r2SCAN+rVV10 predicts that the reaction O-H* + MoOCl4 → O-MoOCl3* + HCl on disordered RuO2 layer on Ru(0001), with 3.8 OH per nm² (a model of ruthenium's native oxide) (1.57 nm² cell) (remark: not checked against measurements; one patch of a glass that a learned potential made; other bonds change too) has an E(adsorbed products) − E(separated reactants) of -2.17 eV, a reaction energy including product desorption, relative to the separated reactants of -1.65 eV and an energy required to desorb the gaseous product of 0.52 eV.
rev-vdW-DF2 predicts that the ALD surface step H2* + O* → OH* + H* on Ru(10-15) with 8.9 nm⁻² of preadsorbed O (surface cell area 1.35 nm²) (remark: not checked against measurements; the layer rearranges into a higher form than its reference, and a lower one may exist; the search may have missed a lower arrangement of the layer) has a ΔE_rxn (species adsorbed separately) of -0.84 eV.
r2SCAN+rVV10//rev-vdW-DF2 gives the reaction TiCpCl2* → TiCpCl* + Cl* on Si-terminated C49-TiSi2(021) (axes a < c < b) (remark: this method puts whole depositions too far uphill; the surface itself rearranges) a ΔE_rxn (species adsorbed separately) of -0.15 eV.
RPBE//r2SCAN+rVV10 predicts that the reaction CH3* + H* → CH2* + H2(g) (elimination from an adsorbed fragment; the group's H leaves with the other site's H) at two neighbouring top atoms (Ga-CH3 and Ga-H) on H-passivated GaN(0001), except at the reaction site (H adatoms at 0.75 per surface atom, 1.05 nm² cell) (remark: not checked against measurements) has an overall reaction energy, products separated of 1.64 eV, a reaction energy to separated products at the most favourable site found of 1.51 eV, a reaction energy with products still adsorbed of 1.73 eV and an energy of desorption of the gaseous product of -0.09 eV.
rev-vdW-DF2//r2SCAN+rVV10 predicts that the reaction MoO2Cl* → MoO2* + Cl* (further dissociation; following MoO2Cl2 → MoO2Cl* + Cl*; the grafted Mo is bonded to three Pt of the surface) on Pt(111) clean surface (1.07 nm² surface cell) (remark: not checked against measurements; its electronic state is in doubt) has an energy of reaction of 0.55 eV and a reaction energy to the product at the most stable site found of 0.52 eV.
r2SCAN+rVV10//rev-vdW-DF2 gives N2(ads) → 2 N(ads) on Mo(110) covered with 12.5 NH nm⁻² (surface cell area 1.12 nm²) (remark: not checked against measurements) a ΔE_rxn (species adsorbed separately) of -2.00 eV.
RPBE//rev-vdW-DF2 predicts that CH3N(CH3)CH2CHN(CH3)CH3(a) → CH3N(CH3)CH2CHN(CH2)CH3(a) + H(a) on CoAl(110)-Al/Co (remark: not checked against measurements) has a ΔE_rxn (species adsorbed separately) of -0.41 eV.
r2SCAN+rVV10 gives the reaction Mo(CO)6 → Mo(CO)5* + CO* at a full inhibitor layer of N,N-dimethylaniline (bound by PhNMe2 → C8H10N* + ½ H2; 2.0 per nm²), less one molecule per cell, on clean W(110) surface (1.48 nm² supercell) (remark: not checked against measurements; other bonds change too) an E(adsorbed products) − E(separated reactants) of -5.46 eV.
RPBE//rev-vdW-DF2 predicts that the decomposition of surface-bound CHCHCHO to surface-bound CCHCHO and hydrogen adatom on Cu(111) (remark: not checked against measurements) has a ΔE_rxn (species adsorbed separately) of 0.38 eV.
rev-vdW-DF2//r2SCAN+rVV10 predicts that the reaction O-[C3H9Si]* + RuCp2 → O-Ru(C5H5)* + [C3H9Si]C5H5 (RuCp2 = bis(cyclopentadienyl)ruthenium) at a full inhibitor layer of (dimethylamino)trimethylsilane (bound by SiMe3(NMe2) + H* → SiC3H9* + C2H7N; 0.7 per nm²) on methylated amorphous SiO2 with 2.8 × 10¹⁴ Si-CH3/cm² and 1.4 × 10¹⁴ OH/cm² (SiOCH model) (1.45 nm² supercell) (remark: not checked against measurements; one patch of a glass that a learned potential made; the slab may have a lower form) has an E(adsorbed products) − E(separated reactants) of 2.48 eV and a reaction energy including product desorption, relative to the separated reactants of 3.30 eV.
optB88-vdW//rev-vdW-DF2 predicts that the reaction NbI5* + H* → NbI4* + HI* on Si-terminated NbSi2(10-12) (remark: this method puts whole depositions too far uphill; the surface itself rearranges) has a ΔE_rxn (species adsorbed separately) of 0.37 eV.
r2SCAN+rVV10//rev-vdW-DF2 gives bond cleavage in adsorbed SiH2OC(CH3)(CHC(CH3)(O)) yielding the adsorbates SiHOC(CH3)(CHC(CH3)(O)) and H on the Si-terminated (011) facet of the MnP-type phase of RhSi (cell edges b < a < c) (remark: not checked against measurements) a ΔE_rxn (species adsorbed separately) of -0.16 eV.
rev-vdW-DF2 predicts that Al(iPr-amd)(C2H5)2* dissociation on Al/Ni-terminated NiAl(110) (forming Al(C2H5)2* + iPr-amd*) (iPr-amd: N,N'-diisopropylacetamidinate) (remark: this method puts whole depositions too far uphill) has a ΔE_rxn (species adsorbed separately) of -0.27 eV.
optB88-vdW//rev-vdW-DF2 predicts that cleavage of chlorine from surface-bound MoCl4, with MoCl3 and Cl both staying adsorbed, on tetragonal MoSi2(112) terminated by silicon (remark: this method puts whole depositions too far uphill) has a ΔE_rxn (species adsorbed separately) of -1.99 eV.
rev-vdW-DF2 predicts that the decomposition of *COH to *OH and *C over IrSi(011) with Si termination (axis convention b < a < c) (remark: not checked against measurements) has a ΔE_rxn (species adsorbed separately) of -0.27 eV.
rev-vdW-DF2 predicts that the reaction H2* + F* → HF* + H* on Si-terminated PtSi(011) (axes b < a < c) (remark: not checked against measurements) has a ΔE_rxn (species adsorbed separately) of 0.98 eV.
r2SCAN+rVV10//rev-vdW-DF2 predicts that the reaction of adsorbed IrCl(CO)3 with adsorbed BH2 to form adsorbed Ir(CO)3 and BH2Cl on Ir(111) (remark: this method puts whole depositions too far uphill) has a ΔE_rxn (species adsorbed separately) of 0.24 eV.
HSE06-D3(BJ)//r2SCAN+rVV10 predicts that the reaction O-H* + Ru(tmm)(CO)3 → O-Ru(CO)3(tmm·H)* (Ru(tmm)(CO)3 = tricarbonyl(trimethylenemethane)ruthenium) at a full inhibitor layer of ethanol (bound by EtOH + OH* → C2H5O* + H2O; 5.9 per nm²), less one molecule per cell, on amorphous HfO2 with 6.7 OH/nm² (1.19 nm² supercell) (remark: not checked against measurements; one patch of a glass that a learned potential made) has an E(adsorbed products) − E(separated reactants) of 1.31 eV.
r2SCAN+rVV10 predicts that the reaction Si-H* + BuSH → Si-SBu* + H2 (BuSH = butanethiol) on β-Si3N4(0001) with 6.0 Si-H/nm² and 6.0 NH/nm² (1.50 nm² supercell) (remark: not checked against measurements) has an E(adsorbed products) − E(separated reactants) of -0.75 eV, a reaction energy including product desorption, relative to the separated reactants of -0.69 eV and an energy required to desorb the gaseous product of 0.06 eV.
r2SCAN+rVV10//rev-vdW-DF2 gives the decomposition of surface-bound CH3C(C)NH2 to surface-bound CH2C(C)NH2 and hydrogen adatom on Co(0001) (remark: not checked against measurements) a ΔE_rxn (species adsorbed separately) of -0.06 eV.
rev-vdW-DF2 gives bond scission in Mo(NH3)F* to give MoF* and NH3* on a β-Mo2N(001) slab terminated by Mo and N atoms (remark: this method puts whole depositions too far uphill; the program warned about an electronic state) a ΔE_rxn (species adsorbed separately) of -0.39 eV.
HSE06-D3(BJ)//r2SCAN+rVV10 gives the reaction N-H* + Ru(EtCp)(NC4H4) → N-Ru(EtCp)* + pyrrole (Ru(EtCp)(NC4H4) = (ethylcyclopentadienyl)(pyrrolyl)ruthenium) on AlN(0001), with NH2 on three in four of the top Al atoms and NH3 on the rest (1.00 nm² cell) (remark: not checked against measurements; the polar slab has an unscreened field) an energy of the separated products relative to the separated reactants, with surface annealing of 0.89 eV.
r2SCAN+rVV10//rev-vdW-DF2 gives H2* → 2 H* on the Si-terminated (111) surface of NiSi2 (remark: not checked against measurements) a ΔE_rxn (species adsorbed separately) of -0.79 eV.
PBE0-D3(BJ) on r2SCAN+rVV10 geometries gives the reaction Si-O + HF → Si-F + H-O of one molecule with one Si-O bond in amorphous Si36O75H6 cell representing SiO2 with one OH per six silicon atoms (attack on the Si of an SiO4 unit at one 1.61 Å bond chosen for a low saddle point, leaving O shared by 2 Si with a bridging angle of 130°) (remark: the same calculation in r2SCAN+rVV10 missed its lab check on reaction energies; the glass is a bond-switching model; the attacked bond doesn't fully break) a reaction energy relative to the gas-phase molecule and the pristine glass (negative = exothermic) of 0.31 eV.